Computed values

A Co substitutional on Ca (CoCa) in Ca₂Al₂O₅ in Ima2 (1 in 8) was studied in r2SCAN+rVV10, where its ΔE_sub equals 5.34 eV.
Within HSE06, the (110) La₅AgZn₄ surface in P4/mmm (5.3 Å film) (remark: doubtful: the cells may differ in a second way, such as a distortion that only some of them made, so their differences needn't come from the stated change) is found to have a density of states within about 0.2 eV of the Fermi energy of 1.144 states/eV per atom.
Within TM, the (10-10) IrCo surface in P-3m1 (9.2 Å film) (remark: doubtful: it includes the strain energy of another functional's geometry) is found to have a specific surface energy of 2.88 J/m^2.
Within HSE06, a Li substitutional on vanadium (Li_V) in CsCl-type VRu (1 in 16) is found to have a density of states within about 0.4 eV of the Fermi energy of 0.848 states/eV per atom.
Within HSE06@PBE, the (11-20) surface of Zn3S2Se in P3m1 (5.8 Å film) is found to have a calculated band gap of 3.38 eV.
the (11-20) TaSn₂ surface in P6₂22 (8.9 Å film) was studied in PBEsol, where its density of states within about 0.2 eV of the Fermi energy equals 0.623 states/eV per atom.
A neutral La vacancy defect (VLa) in LaNi₄Zn₂ in I4/mmm (28-atom cell) was studied in PBEsol, where its density of states within about 0.4 eV of the Fermi energy equals 1.027 states/eV per atom.
TaAuZn2 in Cmmm was studied in PBEsol, where its bulk elastic modulus equals 159 GPa.
A Se substitutional on O (SeO) (site 1 of 3) in n = 2 Ruddlesden–Popper Sr₃Ti₂O₇ (1 in 28) was studied in MACE-MPA-0 (machine-learned potential), where its ΔE_sub equals 4.91 eV.
Within PBEsol, a neutral Cs vacancy defect (VCs) in CsRbC₂ in Pnma (32-atom cell) is found to have a net magnetic moment of the simulation cell (spin only) of 1 μ_B and a maximum site-projected spin moment of 0.035 μ_B.
An In substitutional on Sn (InSn) in Cu₂ZnSnSSe₃ in P1 (1 in 4) was studied in LDA (remark: doubtful: it includes the strain energy of another functional's geometry), where its ΔE_sub equals -0.42 eV.
Within BEEF-vdW, a Rh substitutional on Ni (RhNi) in Ni₂SiO₄ in Fd-3m (1 in 16) is found to have a calculated largest gap near EF of 0.886 eV and a calculated occupied-unoccupied gap of 0.000 eV.
Within LDA, CaBi₂O₆ in P-31m is found to have an E_form of -1.57 eV/atom.
An Al substitutional on Zn (AlZn) in TaNi₆Zn in P-6m2 (1 in 6) was studied in HSE06, where its density of states within about 0.4 eV of the Fermi energy equals 0.325 states/eV per atom.
TaGa₂Al in I4/mmm was studied in MS-B86bl, where its calculated band gap equals 0.00 eV.
Pd₃Sb₂S₂ in I2₁3 was studied in rSCAN, where its density of states within about 0.4 eV of the Fermi energy equals 0.269 states/eV per atom.
A Ga substitutional on Si (GaSi) in KEuSiS₄ in P2₁/m (1 in 4) was studied in PET-OMat-S (machine-learned potential), where its ΔE_sub equals 0.99 eV.
Within PBEsol, CuAgHgSiS₄ in I-4 is found to have a longitudinal sound speed in the polycrystalline material of 4.431 km s⁻¹, an aggregate shear-wave velocity VS of 2.050 km s⁻¹ and a ΘD (elastic) of 252.5 K.
BaMgAl₂ in C2/m was studied in r2SCAN, where its calculated band gap equals 0.00 eV.
The (001) surface of TiNb4C4 in I4/m (8.9 Å film) was studied in HSE06, where its workfunction equals 3.71 eV.
Within SOGGA, the (100) CoNi₂Zn surface in I4/mmm (5.3 Å film) is found to have a density of states within about 0.2 eV of the Fermi energy of 1.342 states/eV per atom, a spin polarisation in the vicinity of the Fermi level of -73.16 % and a maximum site-projected spin moment of 1.933 μ_B.
A neutral Mo vacancy in MgMo2Si2 in P4/mbm (30-atom cell, from the pure elements) was studied in HSE06 (remark: doubtful: it includes the strain energy of another functional's geometry), where its ΔEf equals 2.55 eV.
ScInCr2O8 in P-3m1 was studied in PBEsol, where its reciprocal of the direction-averaged inverse hole effective mass equals 1.270 m_e and its median energy of optical transitions equals 4.487 eV.
Within r2SCAN, a F substitutional on O (FO) (3-fold site) in LiAlSi₂O₆ in C222 (1 in 18) is found to have a ΔE_sub of 3.63 eV.